Computed values

* Ru4Cu3Al3 (Cm): PET-OMat-S (machine-learned potential) wavenumber of the lowest-lying optical phonon at the Brillouin zone centre (negative if imaginary) 63.22 cm-1